{"compound": "La2CdSnO6 (lanthanum cadmium tin oxide)", "space_group": "P2_1/c, no. 14", "system": "applied [100]–[010] shear of +1.2%", "method": "PBEsol", "strain-induced change in total energy [meV per atom]": 0.328, "σ_shear [GPa]": 0.636}
{"compound": "YAlSe3 (yttrium aluminum selenide)", "space_group": "R32, no. 155", "system": "-1% (0001) biaxial strain", "method": "PBEsol", "strain-induced change in total energy [meV per atom]": 1.627, "half-trace of the in-plane stress tensor (compression negative) [GPa]": -1.057}
{"compound": "Li2FeO3", "space_group": "C2/m", "system": "+1% biaxial strain in the (001) plane", "method": "PET-OMat-S (machine-learned potential)", "strain-induced change in total energy [meV per atom]": 1.501, "half-trace of the in-plane stress tensor (compression negative) [GPa]": 2.638}
{"compound": "Mg2Zn3O5 (magnesium zinc oxide)", "space_group": "R3m, no. 160", "system": "-3% (10-10) biaxial strain", "method": "PBEsol", "strain-induced change in total energy [meV per atom]": 12.96, "half-trace of the in-plane stress tensor (compression negative) [GPa]": -5.634}
{"compound": "In5AlN6", "space_group": "P3m1", "system": "+0.75% biaxial strain in the (0001) plane", "method": "PBE", "strain-induced change in total energy [meV per atom]": 1.115, "half-trace of the in-plane stress tensor (compression negative) [GPa]": 1.819}
{"compound": "anti-ReO3 Cu3N", "system": "-3.6% uniaxial strain parallel to [001]", "method": "PBEsol", "strain-induced change in total energy [meV per atom]": 17.18, "stress along the uniaxial loading direction (positive for tension) [GPa]": -11.09}
{"compound": "Sn5Ge6Si3", "space_group": "R3m", "system": "-1.5% biaxial strain in the (0001) plane", "method": "GFN1-xTB (tight binding)", "strain-induced change in total energy [meV per atom]": 4.089, "half-trace of the in-plane stress tensor (compression negative) [GPa]": -1.704}
{"compound": "ReMo2S3Se3", "system": "nanosheet, -0.75% in-plane biaxial strain", "method": "PBEsol", "strain-induced change in total energy [meV per atom]": 0.958, "average in-plane stress σ_2D (+ tensile, − compressive) [N/m]": -0.368}
{"compound": "CsTlAs2F12", "space_group": "P-1", "system": "-3.6% biaxial strain in the (001) plane", "method": "PET-MAD-S 1.6 (machine-learned potential)", "strain-induced change in total energy [meV per atom]": 3.841, "half-trace of the in-plane stress tensor (compression negative) [GPa]": -1.100}
{"compound": "NaFeN", "space_group": "P63mc", "system": "+1% biaxial strain in the (10-10) plane, other dimensions held", "method": "PBE", "strain-induced change in total energy [meV per atom]": 1.552, "half-trace of the in-plane stress tensor (compression negative) [GPa]": 1.994}
{"compound": "ScInB2O6", "space_group": "R-3", "system": "+2.4% uniaxial strain along [1-100], other dimensions held", "method": "PBEsol", "strain-induced change in total energy [meV per atom]": 5.406, "stress along the uniaxial loading direction (positive for tension) [GPa]": 7.424}
{"compound": "Mo2S3Te", "space_group": "P3m1, no. 156", "system": "+3% uniaxial strain parallel to [0001]", "method": "PBE+D3(BJ)", "strain-induced change in total energy [meV per atom]": 2.703, "stress along the uniaxial loading direction (positive for tension) [GPa]": 1.590}
{"compound": "ZrTiO4 (zirconium titanium oxide)", "space_group": "I-4m2, no. 119", "system": "+2% (001) biaxial strain", "method": "PBE", "strain-induced change in total energy [meV per atom]": 7.919, "half-trace of the in-plane stress tensor (compression negative) [GPa]": 4.893}
{"compound": "MgZn5O6 (magnesium zinc oxide)", "space_group": "P3m1, no. 156", "system": "+1% (0001) biaxial strain", "method": "PBE", "strain-induced change in total energy [meV per atom]": 1.632, "half-trace of the in-plane stress tensor (compression negative) [GPa]": 2.017}
{"compound": "AlGaO3 (aluminum gallium oxide)", "space_group": "R-3, no. 148", "system": "-3% (0001) biaxial strain", "method": "PBEsol", "remark": "doubtful", "strain-induced change in total energy [meV per atom]": 28.31}
{"compound": "In3GaN4", "space_group": "Pm", "system": "+1.5% shear strain between [001] and [010]", "method": "PBEsol", "strain-induced change in total energy [meV per atom]": 0.623, "σ_shear [GPa]": 0.906}
{"compound": "PbZrO3 (lead zirconium oxide)", "space_group": "Amm2, no. 38", "system": "-0.5% (010) biaxial strain", "method": "PBEsol", "strain-induced change in total energy [meV per atom]": 0.610, "half-trace of the in-plane stress tensor (compression negative) [GPa]": -1.105}
{"compound": "MgZnO2 (magnesium zinc oxide)", "space_group": "R-3m, no. 166", "system": "+1% (0001) biaxial strain", "method": "PBE", "strain-induced change in total energy [meV per atom]": 1.881, "half-trace of the in-plane stress tensor (compression negative) [GPa]": 3.283}
{"compound": "intermetallic Mn3Co3Pt2", "space_group": "P4mm, no. 99", "system": "-1% (001) biaxial strain", "method": "r²SCAN", "remark": "not the ground state; doubtful", "strain-induced change in total energy [meV per atom]": 0.960}
{"compound": "NaCuSe (sodium copper selenide)", "space_group": "P4/nmm, no. 129", "system": "+2.4% uniaxial strain parallel to [110]", "method": "PET-MAD-S 1.6 (machine-learned potential)", "strain-induced change in total energy [meV per atom]": 1.426, "stress along the uniaxial loading direction (positive for tension) [GPa]": 0.942}
{"compound": "WRuO4 (tungsten ruthenium oxide)", "space_group": "P-42_1m, no. 113", "system": "+1% (001) biaxial strain", "method": "PET-OMat-S (machine-learned potential)", "strain-induced change in total energy [meV per atom]": 2.911, "half-trace of the in-plane stress tensor (compression negative) [GPa]": 4.014}
{"compound": "Zn2NCl", "space_group": "R3m, no. 160", "system": "-2% (0001) biaxial strain", "method": "PBE+D3", "strain-induced change in total energy [meV per atom]": 8.638, "half-trace of the in-plane stress tensor (compression negative) [GPa]": -4.225}
{"compound": "cubic AlLaO3", "space_group": "Pm-3m, no. 221", "system": "+2.4% biaxial strain in (001), no Poisson relaxation", "method": "PBEsol", "strain-induced change in total energy [meV per atom]": 17.04, "half-trace of the in-plane stress tensor (compression negative) [GPa]": 10.37}
{"compound": "Hf2TiS6 (hafnium titanium sulfide)", "system": "nanosheet, -1.5% in-plane biaxial strain", "method": "PBEsol", "strain-induced change in total energy [meV per atom]": 5.708, "average in-plane stress σ_2D (+ tensile, − compressive) [N/m]": -1.594}
{"compound": "AgCuS (silver copper sulfide)", "space_group": "Cmcm, no. 63", "system": "+0.75% (100) biaxial strain", "method": "PBEsol", "strain-induced change in total energy [meV per atom]": 0.178}
{"compound": "Ni2Pt2SiGe3", "space_group": "Pm, no. 6", "system": "+2% biaxial strain in (001), no Poisson relaxation", "method": "MACE-MPA-0 (machine-learned potential)", "strain-induced change in total energy [meV per atom]": 11.43, "half-trace of the in-plane stress tensor (compression negative) [GPa]": 5.812}
{"compound": "TiTaNbN3 (titanium tantalum niobium nitride)", "space_group": "Imm2, no. 44", "system": "+2.4% (010) biaxial strain", "method": "SevenNet-0 (machine-learned potential)", "strain-induced change in total energy [meV per atom]": 19.05, "half-trace of the in-plane stress tensor (compression negative) [GPa]": 10.95}
{"compound": "Ba2H3NO6", "space_group": "P-62m", "system": "+3.6% biaxial strain in the (0001) plane", "method": "PBEsol", "strain-induced change in total energy [meV per atom]": 8.771, "half-trace of the in-plane stress tensor (compression negative) [GPa]": 3.208}
{"compound": "Ba3ZrTi2O9 (barium zirconium titanium oxide)", "space_group": "P4/mmm, no. 123", "system": "-2.4% (001) biaxial strain", "method": "PET-OMAD-S (machine-learned potential)", "strain-induced change in total energy [meV per atom]": 17.46, "half-trace of the in-plane stress tensor (compression negative) [GPa]": -9.199}
{"compound": "PbSi4Ge5", "space_group": "I-4m2, no. 119", "system": "-1% (001) biaxial strain", "method": "PET-OMAD-S (machine-learned potential)", "strain-induced change in total energy [meV per atom]": 1.369, "half-trace of the in-plane stress tensor (compression negative) [GPa]": -0.970}
{"compound": "C15 V2Ta", "system": "-1.6% uniaxial strain parallel to [111]", "method": "PET-OMat-S (machine-learned potential)", "strain-induced change in total energy [meV per atom]": 1.236, "stress along the uniaxial loading direction (positive for tension) [GPa]": -1.704}
{"compound": "TiSnSe4 (titanium tin selenide)", "system": "nanosheet, +0.8% in-plane biaxial strain", "method": "PBE", "strain-induced change in total energy [meV per atom]": 0.795, "average in-plane stress σ_2D (+ tensile, − compressive) [N/m]": 0.548}